First-principles data

Crystal; Space group; System; Theory; Remark; Calculated widest gap near the Fermi level [eV]; Calculated gap between filled and empty levels [eV]
K2HgGeI6; R3; -; DD-r²SCANH; doubtful: the step to a band edge, which was taken from another method's bands, may not hold here; 3.968; 3.968
Nb1 O5 V1; No. 62; -; HSE06; -; 3.274; 3.274
Ga3 In5 N8; No. 6; -; HSE06; -; 1.302; 1.302
Bi2Se2ClI; P3m1; S substituting for I, 1 in 4; mTASK; -; 1.727; 0.040
As7 Ga6 In1; No. 8; -; TASK; -; 1.028; 1.028
HgB2C8N8; P-3m1; -; optB88-vdW; -; 4.960; 4.960
Al1 In1 Sb2; No. 160; substitutional cadmium on the indium site (Cd_In), in-plane biaxial strain of -1%, (0001) orientation (pseudocubic {111}), 1-in-7 substitution; r²SCAN+rVV10; -; 0.842; 0.000
Ga1 In3 N6 Sc2; No. 156; neutral antisite gallium on the scandium sublattice (Ga_Sc) (site 1 of 2), 36 atoms per supercell; DD-RSH-CAM; -; 2.257; 2.257
Mg1 S5 Se1 Zn5; No. 160; neutral interstitial selenium (Seᵢ), 48 atoms per supercell; r2SCAN; -; 1.953; 1.953
Al3 Ga3 P5 Sb1; No. 8; substitutional magnesium on the aluminum site (Mg_Al) (site 1 of 3), 1 out of 9; HSE06; -; 1.051; 0.000
Cl3 Fr1 Tl2; No. 139; neutral antisite thallium on the francium sublattice (Tl_Fr), 30 atoms per supercell; DD-PBE0; -; 5.165; 5.165
B1 C4 Cu1 N4; No. 215; substitutional silver on the copper site (Ag_Cu), 1 out of 4; DD-RSH-CAM; -; 7.242; 7.242